First-principles data

Calculations on the reaction N-H* + HfCl4 → N-HfCl3* + HCl at a full inhibitor layer of butanal (bound by butanal → C4H8O*; 0.9 per nm²) on a-Si3N4 with an areal density of 4.3 per nm² for NH2 and 4.3 per nm² for NH (surface cell area 1.16 nm²) with r²SCAN+rVV10 (remark: not checked against measurements; its edge-sharing tetrahedra may be unusually reactive; one patch of a glass that a learned potential made; the slab has a lower form) yield a reaction energy (from the separated reactants to the adsorbed products) of -1.22 eV and a reaction energy (from the separated reactants to the separated products) of -0.78 eV. With RPBE on PBEsol geometries, we obtain for Mg on Al's site at the 1/2⟨110⟩ 60° dislocation in Al in Fm-3m (Burgers vector 1/2⟨110⟩, line along ⟨110⟩, glide plane (111), one defect per 8.5 Å of line) (remark: the same calculation in r2SCAN missed its lab check) a binding energy to the dislocation (positive if they attract) of 0.18 eV. With optB88-vdW//rev-vdW-DF2, we obtain for SiI(a) → I(a) + Si(a) on the NbSi2(10-12) surface terminated by Si (remark: not checked against measurements; a pose with a barely broken bond is lower) a reaction energy (each species adsorbed separately) of -0.29 eV. With r²SCAN+rVV10, we obtain for a C atom (bonded to 3 H and C) of intact adsorbed BuNH2 on bare Mo(110) (coverage 0.89 per nm²) a shortest bond length C-H of 1.09 Å, a longest bond length C-H of 1.10 Å, a bond length C-C of 1.52 Å and a height above the adsorbate-free surface's top heavy atom of 3.9 Å. With a collision-limit estimate on CCSD(T)//PBE0-D3(BJ) with Lindemann falloff, we obtain for the gas-phase reaction CH3NCH2 → CH2N + CH3 (remark: not checked against measurements) a log10 of an upper bound on the rate constant in s⁻¹ (300 °C, in 100 Pa of N2) of -10.9. Calculations on F⁻ attack on SiF3–OB(OH)2 with Si–O bond rupture in water (molecular model of borosilicate glass) (plus 3 explicit H2O, etchant conc. 1 M, proceeding associatively) with ωB97M-V/SMD//B3LYP-D4 (remark: this method missed its lab check; the change with temperature is unreliable) yield a Gibbs energy barrier at 80 °C (largest rise from the reactants or any minimum reached first) of 41.0 kJ/mol and a log10 of the Eyring rate per bond in s⁻¹ (80 °C, 1 mol/L of etchant) of 6.8. With DD-RSH-CAM, we obtain for Ge on Hf's site in HfZrO4 in Cmmm a zero phonon line (electron capture at charge +1) of 4.97 eV, a relaxation energy (electron capture at charge +1) of 1.64 eV, a mean phonon energy (electron capture at charge +1) of 52 meV, a lower bound on the Huang Rhys factor (electron capture at charge +1) of 31.6, a classical barrier to nonradiative capture (electron capture at charge +1) of 1.69 eV and an emission peak if radiative (electron capture at charge +1) of 3.33 eV. With HSE06 hybrid DFT, we obtain for vacant O site near the boundary between non-crystalline Al2O3 and non-crystalline InGaZnO4 (2-coordinated site (all Al) in amorphous Al2O3, 2.0 Å away from interface 2) (remark: one site in one model; one charge is only metastable; not converged with the cell's size; a lower structure may be missing; this method missed its lab check) a transition level above valence band of amorphous Al2O3 (+2/0) of 3.65 eV and a transition level below conduction band of amorphous Al2O3 (+2/0) of 1.79 eV. Calculations on one impact of a neutral 25 eV He atom on bare W(100) surface (incident along the normal, on a line that passes 1.19 Å from W at the top and 1.11 Å from W 1.5 Å below the top, slab at 0 K, at the moment of the greatest force on the projectile) with r²SCAN+rVV10 on r²SCAN geometries (remark: not checked against measurements; one trajectory, not a mean) yield a potential energy (relative to the slab at rest and the projectile far away) of 20.09 eV. With scalar-relativistic MP2, we obtain for a free pair of neutral calcium and silver atoms (lowest-energy electronic solution found, vs. two non-interacting atoms) (remark: not checked against measurements) an interaction energy (0.3 Å apart) of 6512.9 eV, an interaction energy (0.35 Å apart) of 4384.4 eV, an interaction energy (0.4 Å apart) of 3068.2 eV, an interaction energy (0.45 Å apart) of 2219.0 eV, an interaction energy (0.5 Å apart) of 1646.4 eV and an interaction energy (0.6 Å apart) of 958.7 eV. Calculations on one impact of a neutral 25 eV Ar atom on (2×1)-reconstructed silicon (100) surface with one chlorine atom bonded to each dimer atom (incident along the normal, aimed at a point 0.1 Å from the middle of the widest gap between the top atoms, on a line that passes 1.90 Å from Si 1.2 Å below the top and 0.15 Å from Si 2.5 Å below the top, slab at 0 K, depths below the host's highest atom, negative above it) with r²SCAN molecular dynamics (remark: one trajectory, not a mean) yield a kinetic energy of the projectile (at 556 fs) of 0.03 eV. Calculations on one Cr atom on free-standing monolayer h-BN with a 21.8° tilt boundary of pentagons and heptagons, with B-B bonds with RPBE on r²SCAN+rVV10 geometries (remark: the same calculation in r2SCAN+rVV10 missed its lab check) yield a binding energy (at its deepest site, against the free atom, positive if bound) of 0.34 eV, an energy relative to the free atom (at the transition state for passing through) of 2.12 eV, an energy relative to an adatom on the pristine sheet (at its deepest site) of -0.47 eV and an energy relative to an adatom on the pristine sheet (at the transition state for passing through) of 1.99 eV. With rev-vdW-DF2, we obtain for an ordered monolayer of the amine C18H39N (R-NH2 → RNH2*, R = octadecyl) on bare α-Al2O3(0001) (2.56 molecules per nm², 1 per cell) (remark: this kind of calculation missed its lab check; such tilts were far too large) a tilt of the tails from the surface normal of 63 degrees. With r²SCAN+rVV10//rev-vdW-DF2, we obtain for SiH3 adsorbed on the CH3CH(CH3)O-precovered, Si-terminated C54-TiSi2(111) surface (4.4 CH3CH(CH3)O/nm²) (supercell area of 1.36 nm²) (remark: the same calculation in rev-vdW-DF2 missed its lab check on clean surfaces; the surface itself rearranges; an adsorbed state may be short-lived; the layer has a lower arrangement that the search missed; the search may have missed a lower arrangement of the layer) a formation energy (against SiH4(g) and H2(g)) of 0.30 eV and a change in adsorption energy from the clean surface (positive if weaker) of 0.72 eV. With CCSD(T)//PBE0-D3(BJ), we obtain for the gas-phase reaction GeCl2(PH3) → GeCl2 + PH3 (remark: not checked against measurements) a bond dissociation enthalpy at 298 K of 33.9 kJ/mol. With r²SCAN+rVV10, we obtain for the etch step (*O)2SiF2 + CH2F2(g) → (*O)SiF3 + *OCH2F (CH2F2 breaking the Si-O back bond) on (0001) face of alpha-quartz SiO2 bearing 9.7 geminal silanols per square nanometer (cell area 1.44 nm²) a zero-point correction to the activation barrier (from the adsorbed state) of -0.04 eV, a zero-point correction to the transition-state energy (relative to the separated reactants) of -0.01 eV, a zero-point correction to the adsorption energy before reaction of 0.03 eV and a zero-point correction to the reaction energy (from the separated reactants to the product) of 0.08 eV. With HSE06+rVV10 on r²SCAN+rVV10 geometries, we obtain for one Co atom on free-standing pristine graphene sheet under 2% biaxial tension (remark: the same calculation in r2SCAN+rVV10 missed its lab check) a binding energy (at its deepest site, against the free atom, positive if bound) of 0.43 eV and an energy relative to the free atom (at the transition state for passing through) of 6.83 eV. Calculations on electron-impact cracking of GeBr4 gas to GeBr3⁺ + Br + 2e⁻ with r²SCAN-D4//ωB97X-D3(BJ) (remark: not checked against measurements) yield a thermochemical threshold energy at 0 K of 11.19 eV. With TASK, we obtain for a Ga vacancy near the interface of Al2O3 on GaN(0001) (6.1 Å deep in GaN from interface 1, the Ga-polar (0001) face of GaN in contact with Al2O3, 4-fold N coordinated) (remark: one site in one model; one charge is only metastable; the defect moves or rebonds away from this site; not converged with the cell's size; the same calculation in HSE06 missed its lab check) a transition level above valence band of GaN (+4/+3) of -0.34 eV. With harmonic transition-state theory on RPBE//rev-vdW-DF2, we obtain for CH3O(ads) → CH3(ads) + O(ads) on Al-terminated θ-phase CuAl2(001) a log10 of the forward rate constant in s⁻¹ (200 °C) of 3.8, a log10 of the forward rate constant in s⁻¹ (300 °C) of 5.6, a log10 of the forward rate constant in s⁻¹ (400 °C) of 6.8 and a log10 of the backward rate constant in s⁻¹ (300 °C, per site at unit coverages) of -8.7. Calculations on the reaction Ga (adatom) + Al (top layer) → Ga (top layer) + Al (adatom) (an adatom's exchange into the top layer) on clean AlN (10-10) facet (1.23 nm² supercell) with rev-vdW-DF2//r²SCAN+rVV10 (remark: not checked against measurements) yield an activation barrier of 2.42 eV and a reverse barrier of 0.67 eV. With ωB97M(2)//PBE0-D3(BJ), we obtain for the gas-phase reaction Hf(NMe2)3(NEtMe) → Hf(NMe2)2(NEtMe) + NMe2 (remark: not checked against measurements) a bond dissociation enthalpy at 298 K of 402.7 kJ/mol. With PBE0-D3(BJ) on r²SCAN+rVV10 geometries, we obtain for one Ne atom in amorphous SiOCN with 11 at.% H (Si40O40N18C10H14 model) (energetically preferred site in one glass model, centered 2.68 Å from the nearest atom of the unperturbed network, closest approach Ne–H at 2.70 Å) (remark: not checked against measurements; the glass is a bond-switching model) a solution energy (from the free gas, negative if bound) of -0.09 eV. With RPBE, we obtain for adsorbed AsH3 on clean Pnma NiSi(010), with b the shortest cell edge (coverage 0.89 per nm², reacted: split into AsH (on Ni and Si) and 2 × H (on Si), 2 As-H bonds opened) (remark: not checked against measurements; the thin slab distorts; the surface is metastable, as it has a lower form; other products may be lower) a reactive adsorption energy from the gas (negative if exothermic) of -1.85 eV.